DFT results

the reaction Rh(EtCp)(cod)* → Rh(cyclo[C(CHCH3)CHCHCHCH])(cod)* + H* on Rh(211), cod: 1,5-cyclooctadiene | harmonic transition-state theory on RPBE//rev-vdW-DF2 (remark: an adsorbate's ring lies on the surface, and has nearly left its metal; the reactant is unbound in this method, so this means little) | log₁₀ of the forward rate constant k_f (s⁻¹) at 200 °C 6.1 | log₁₀ of the forward rate constant k_f (s⁻¹) at 300 °C 7.3 | log₁₀ of the forward rate constant k_f (s⁻¹) at 400 °C 8.1
the reaction MoOCl4* → MoOCl3* + Cl* on Si-terminated tetragonal MoSi2(112) precovered with 3.2 N(CH3)2 per nm², 1.24 nm² cell | harmonic transition-state theory on rev-vdW-DF2 (remark: this method missed its lab check on clean surfaces' barriers; the barrier may be too high, as the path starts above the reactants' lowest state; the surface itself rearranges; may be too fast, as any rise to the separated fragments isn't counted) | log₁₀ of the forward rate constant k_f (s⁻¹) at 200 °C 8.7 | log₁₀ of the forward rate constant k_f (s⁻¹) at 300 °C 9.2 | log₁₀ of the forward rate constant k_f (s⁻¹) at 400 °C 9.5 | log10 of the reactive sticking probability at 300 °C, assuming no blocking by the layer 0.0
decomposition of adsorbed TiF4 to adsorbed TiF3 and adsorbed F on silicon-terminated C54 TiSi2(111) with 5.9 preadsorbed iodine atoms per square nanometer, slab area 1.36 × 10⁻¹⁴ cm² per cell | harmonic transition-state theory on rev-vdW-DF2 (remark: this method missed its lab check on clean surfaces' barriers; the layer has a lower arrangement that the search missed; the surface itself rearranges; a lower path, on which other bonds change too, may exist; DFT didn't follow the whole path; may be too fast, as any rise to the separated fragments isn't counted) | log₁₀ of the forward rate constant k_f (s⁻¹) at 200 °C -9.1 | log₁₀ of the forward rate constant k_f (s⁻¹) at 300 °C -5.7 | log₁₀ of the forward rate constant k_f (s⁻¹) at 400 °C -3.3 | log10 of the reactive sticking probability at 300 °C, assuming no blocking by the layer -18.6
the reaction CH3CH2CHCH2* → CH3CHCHCH2* + H* on Ir(100) | harmonic transition-state theory on r2SCAN+rVV10//rev-vdW-DF2 (remark: the same calculation in rev-vdW-DF2 missed its lab check on barriers) | log₁₀ of the forward rate constant k_f (s⁻¹) at 200 °C 10.7 | log₁₀ of the forward rate constant k_f (s⁻¹) at 300 °C 11.0 | log₁₀ of the forward rate constant k_f (s⁻¹) at 400 °C 11.3 | log10 of the reverse rate constant in s⁻¹ at 300 °C, per site at unit coverages 3.6 | log10 of the reactive sticking coefficient at 300 °C 0.0
the reaction BF* + H* → HF* + B* on Pt(111) | harmonic transition-state theory on RPBE//rev-vdW-DF2 (remark: the saddle is only one stage's, and another may be higher; DFT didn't follow the whole path) | log10 k_fwd (s⁻¹ per site, unit coverages) at 200 °C -12.7 | log10 k_fwd (s⁻¹ per site, unit coverages) at 300 °C -8.2 | log10 k_fwd (s⁻¹ per site, unit coverages) at 400 °C -5.1 | log10 of the reverse rate constant in s⁻¹ at 300 °C, per site at unit coverages 8.4
SiHCH2CHCH2* dissociation into CH2CHCH2* and SiH* on the Co/Si-terminated CoSi2(110) surface | harmonic transition-state theory on rev-vdW-DF2 (remark: this method missed its lab check on barriers; the surface itself rearranges) | log₁₀ of the forward rate constant k_f (s⁻¹) at 200 °C 2.6 | log₁₀ of the forward rate constant k_f (s⁻¹) at 300 °C 4.8 | log₁₀ of the forward rate constant k_f (s⁻¹) at 400 °C 6.3
reaction Ru(dmbd)(CO)3* → Ru(dmbd)(CO)2* + CO* on Al-terminated RuAl(100) precovered with 14.9 Al per nm², 1.61 nm² cell, dmbd: 2,3-dimethylbutadiene | harmonic transition-state theory on rev-vdW-DF2 (remark: this method missed its lab check on clean surfaces' barriers; the surface itself rearranges; an adsorbed state may be short-lived; the saddle has no imaginary mode on a rigid slab; the layer is metastable; the saddle is mainly another motion than the bond's breaking; may be too fast, as any rise to the separated fragments isn't counted) | log₁₀ of the forward rate constant k_f (s⁻¹) at 200 °C 4.3 | log₁₀ of the forward rate constant k_f (s⁻¹) at 300 °C 5.8 | log₁₀ of the forward rate constant k_f (s⁻¹) at 400 °C 6.8
the reaction AlClI* → AlCl* + I* on Al-terminated D023-ZrAl3(110) | harmonic transition-state theory on rev-vdW-DF2 (remark: this method missed its lab check on barriers) | log₁₀ of the forward rate constant k_f (s⁻¹) at 200 °C 11.2 | log₁₀ of the forward rate constant k_f (s⁻¹) at 300 °C 11.5 | log₁₀ of the forward rate constant k_f (s⁻¹) at 400 °C 11.6 | log10 of the reverse rate constant in s⁻¹ at 300 °C, per site at unit coverages 11.5
reaction Sc(Me-amd)Cp2* + H* → Sc(Me-amd)(Cp)* + CpH* on Sc/Si-terminated ScSi(010) (axes c < a < b), Me-amd: N,N'-dimethylacetamidinate | harmonic transition-state theory on rev-vdW-DF2 (remark: this method missed its lab check on barriers; an adsorbate's ring lies on the surface, and has nearly left its metal; the path may rise further; only an estimate, as no saddle converged) | log10 k_fwd (s⁻¹ per site, unit coverages) at 200 °C -9.2 | log10 k_fwd (s⁻¹ per site, unit coverages) at 300 °C -5.3 | log10 k_fwd (s⁻¹ per site, unit coverages) at 400 °C -2.5
the reaction CH3CH(CH3)NH2* → CH3CH(CH3)NH* + H* on Al-terminated Ni2Al3(10-11) | harmonic transition-state theory on RPBE//rev-vdW-DF2 | log₁₀ of the forward rate constant k_f (s⁻¹) at 200 °C 5.8 | log₁₀ of the forward rate constant k_f (s⁻¹) at 300 °C 7.1 | log₁₀ of the forward rate constant k_f (s⁻¹) at 400 °C 8.0 | log10 of the reverse rate constant in s⁻¹ at 300 °C, per site at unit coverages -1.4 | log10 of the reactive sticking coefficient at 300 °C -4.4
dissociation of WCl6* into WCl5* and Cl* on the Si-terminated (112) surface of tetragonal WSi2 precovered with 6.4 Cl atoms/nm², slab area 1.24 × 10⁻¹⁴ cm² per cell | harmonic transition-state theory on r2SCAN+rVV10//rev-vdW-DF2 (remark: the same calculation in rev-vdW-DF2 missed its lab check on clean surfaces' barriers; the surface itself rearranges; it may split as it lands; a ligand has nearly left the adsorbed molecule; the layer has a lower arrangement that the search missed; the barrier may be too high, as the path starts above the reactants' lowest state; the layer rearranges into a higher form than its reference, and a lower one may exist; may include a further rebuilding of the surface; may be too fast, as any rise to the separated fragments isn't counted) | log₁₀ of the forward rate constant k_f (s⁻¹) at 200 °C 9.6 | log₁₀ of the forward rate constant k_f (s⁻¹) at 300 °C 10.1 | log₁₀ of the forward rate constant k_f (s⁻¹) at 400 °C 10.4
Langmuir–Hinshelwood step SiH4* + Cl* → SiH3* + HCl* on the (321) surface of Mo precovered with 7.2 Cl per nm², slab area 1.11 × 10⁻¹⁴ cm² per cell | harmonic transition-state theory on r2SCAN+rVV10//rev-vdW-DF2 (remark: the same calculation in rev-vdW-DF2 missed its lab check on clean surfaces' barriers; an adsorbed state may be short-lived; it may split as it lands; the barrier may be far too high, as the path may not begin at the reactant's lowest pose; the layer rearranges into a higher form than its reference, and a lower one may exist; the path's real top is probably higher; a lower path, on which other bonds change too, may exist; only an estimate, as no saddle converged) | log10 k_fwd (s⁻¹ per site, unit coverages) at 200 °C -21.1 | log10 k_fwd (s⁻¹ per site, unit coverages) at 300 °C -15.2 | log10 k_fwd (s⁻¹ per site, unit coverages) at 400 °C -11.0
the reaction Ru(dmpd)2* → Ru(CH3C(CH2)CHC(CH2)CH2)(dmpd)* + H* on Ru(10-15) precovered with 11.8 H per nm², 1.69 nm² cell, dmpd: 2,4-dimethylpentadienyl | harmonic transition-state theory on RPBE//rev-vdW-DF2 (remark: an adsorbed state may be short-lived; may be too fast, as any rise to the separated fragments isn't counted; the reactant is unbound in this method, so this means little) | log₁₀ of the forward rate constant k_f (s⁻¹) at 200 °C 4.8 | log₁₀ of the forward rate constant k_f (s⁻¹) at 300 °C 6.3 | log₁₀ of the forward rate constant k_f (s⁻¹) at 400 °C 7.3
reaction Zr(CH2)(CH3)Cp2* → Zr(CH3)Cp2* + CH2* on Si-terminated ZrSi2(021) (axes c < a < b) | harmonic transition-state theory on optB88-vdW//rev-vdW-DF2 (remark: the same calculation in rev-vdW-DF2 missed its lab check on barriers) | log₁₀ of the forward rate constant k_f (s⁻¹) at 200 °C 6.7 | log₁₀ of the forward rate constant k_f (s⁻¹) at 300 °C 7.6 | log₁₀ of the forward rate constant k_f (s⁻¹) at 400 °C 8.2 | log10 of the reverse rate constant in s⁻¹ at 300 °C, per site at unit coverages 9.6
Cl abstraction by adsorbed Al(N(CH3)2)3 from CuCl* to form Al(N(CH3)2)3Cl* and Cu* over θ phase CuAl2(101) terminated by Al and Cu | harmonic transition-state theory on r2SCAN+rVV10//rev-vdW-DF2 (remark: the same calculation in rev-vdW-DF2 missed its lab check on barriers; the surface itself rearranges) | log10 k_fwd (s⁻¹ per site, unit coverages) at 200 °C -2.7 | log10 k_fwd (s⁻¹ per site, unit coverages) at 300 °C -0.2 | log10 k_fwd (s⁻¹ per site, unit coverages) at 400 °C 1.6 | log10 of the reverse rate constant in s⁻¹ at 300 °C, per site at unit coverages 1.5
reaction Al(dmap)I2* → Al(dmap)I* + I* on Al-terminated NiAl(100), dmap: 1-dimethylamino-2-propoxide | harmonic transition-state theory on rev-vdW-DF2 (remark: this method missed its lab check on barriers; no saddle, as the path falls straight to the products) | log₁₀ of the forward rate constant k_f (s⁻¹) at 200 °C 11.8 | log₁₀ of the forward rate constant k_f (s⁻¹) at 300 °C 12.0 | log₁₀ of the forward rate constant k_f (s⁻¹) at 400 °C 12.1 | log10 of the reverse rate constant in s⁻¹ at 300 °C, per site at unit coverages 8.7 | log10 of the reactive sticking coefficient at 300 °C 0.0
Al(CH3CH(CH2)CH3)2I(a) → Al(CH3CH(CH2)CH3)2(a) + I(a) on Al/Cu-terminated η2-CuAl(001) in the b < c < a setting | harmonic transition-state theory on RPBE//rev-vdW-DF2 | log₁₀ of the forward rate constant k_f (s⁻¹) at 200 °C 10.4 | log₁₀ of the forward rate constant k_f (s⁻¹) at 300 °C 10.8 | log₁₀ of the forward rate constant k_f (s⁻¹) at 400 °C 11.1 | log10 of the reverse rate constant in s⁻¹ at 300 °C, per site at unit coverages 10.4 | log10 of the reactive sticking coefficient at 300 °C -5.1
splitting of chemisorbed SiHI2 into adsorbed SiI2 and a hydrogen adatom on Si-terminated Mo5Si3(110) | harmonic transition-state theory on rev-vdW-DF2 (remark: this method missed its lab check on barriers) | log₁₀ of the forward rate constant k_f (s⁻¹) at 200 °C 6.6 | log₁₀ of the forward rate constant k_f (s⁻¹) at 300 °C 7.8 | log₁₀ of the forward rate constant k_f (s⁻¹) at 400 °C 8.6 | log10 of the reverse rate constant in s⁻¹ at 300 °C, per site at unit coverages 5.9
surface dissociation step CH3C* + * → CH2C* + H* on Hf/N-terminated HfN(100) | harmonic transition-state theory on optB88-vdW//rev-vdW-DF2 (remark: the same calculation in rev-vdW-DF2 missed its lab check on barriers) | log₁₀ of the forward rate constant k_f (s⁻¹) at 200 °C 6.5 | log₁₀ of the forward rate constant k_f (s⁻¹) at 300 °C 7.6 | log₁₀ of the forward rate constant k_f (s⁻¹) at 400 °C 8.3 | log10 of the reverse rate constant in s⁻¹ at 300 °C, per site at unit coverages 3.4
reaction MoO2Br2* → MoOBr2* + O* on Si-terminated Mo3Si(110) precovered with 3.7 N(CH3)2 per nm², slab area 1.35 × 10⁻¹⁴ cm² per cell | harmonic transition-state theory on r2SCAN+rVV10//rev-vdW-DF2 (remark: the same calculation in rev-vdW-DF2 missed its lab check on clean surfaces' barriers; the layer rearranges into a higher form than its reference, and a lower one may exist; the search may have missed a lower arrangement of the layer; may be too fast, as any rise to the separated fragments isn't counted) | log₁₀ of the forward rate constant k_f (s⁻¹) at 200 °C 6.3 | log₁₀ of the forward rate constant k_f (s⁻¹) at 300 °C 7.5 | log₁₀ of the forward rate constant k_f (s⁻¹) at 400 °C 8.3 | log10 of the reactive sticking probability at 300 °C, assuming no blocking by the layer 0.0
reaction SiH3Cl* → SiH2Cl* + H* on Si-terminated TaSi2(10-12) precovered with 7.9 CH3 per nm², slab area 1.53 × 10⁻¹⁴ cm² per cell | harmonic transition-state theory on rev-vdW-DF2 (remark: this method missed its lab check on clean surfaces' barriers; the surface itself rearranges; an adsorbed state may be short-lived; it may split as it lands; the layer has a lower arrangement that the search missed) | log₁₀ of the forward rate constant k_f (s⁻¹) at 200 °C 12.5 | log₁₀ of the forward rate constant k_f (s⁻¹) at 300 °C 12.6 | log₁₀ of the forward rate constant k_f (s⁻¹) at 400 °C 12.7
surface Co(CH2CHCH2)(CO)3 splitting into Co(CO)3 and CH2CHCH2, all adsorbed, on Co/Si-terminated CoSi(100) precovered with 6.4 Cl per nm², slab area 1.56 × 10⁻¹⁴ cm² per cell | harmonic transition-state theory on r2SCAN+rVV10//rev-vdW-DF2 (remark: the same calculation in rev-vdW-DF2 missed its lab check on clean surfaces' barriers; the surface itself rearranges; the energy of spin polarization is rev-vdW-DF2's; the layer rearranges into a higher form than its reference, and a lower one may exist; only an estimate, as no saddle converged; the slab's lower magnetic state isn't used; may be too fast, as any rise to the separated fragments isn't counted) | log₁₀ of the forward rate constant k_f (s⁻¹) at 200 °C -5.6 | log₁₀ of the forward rate constant k_f (s⁻¹) at 300 °C -2.2 | log₁₀ of the forward rate constant k_f (s⁻¹) at 400 °C 0.3 | log10 of the reactive sticking probability at 300 °C, assuming no blocking by the layer -16.3
the reaction HCN* → CN* + H* on Si-terminated HfSi(210) (axes b < c < a) | harmonic transition-state theory on RPBE//rev-vdW-DF2 | log₁₀ of the forward rate constant k_f (s⁻¹) at 200 °C 7.0 | log₁₀ of the forward rate constant k_f (s⁻¹) at 300 °C 8.2 | log₁₀ of the forward rate constant k_f (s⁻¹) at 400 °C 9.0 | log10 of the reverse rate constant in s⁻¹ at 300 °C, per site at unit coverages 9.1 | log10 of the reactive sticking coefficient at 300 °C -0.9
reaction Sc(acac)3* → Sc(CH3C(O)CHC(CH2)O)(acac)2* + H* on Al/Sc-terminated Al3Sc(111) precovered with 2.5 CH3CH(CH2)CH3 per nm², 2.03 nm² cell, acac: acetylacetonate | harmonic transition-state theory on optB88-vdW//rev-vdW-DF2 (remark: the same calculation in rev-vdW-DF2 missed its lab check on clean surfaces' barriers; may be too fast, as any rise to the separated fragments isn't counted) | log₁₀ of the forward rate constant k_f (s⁻¹) at 200 °C 3.2 | log₁₀ of the forward rate constant k_f (s⁻¹) at 300 °C 4.9 | log₁₀ of the forward rate constant k_f (s⁻¹) at 400 °C 6.2 | log10 of the reactive sticking probability at 300 °C, assuming no blocking by the layer 0.0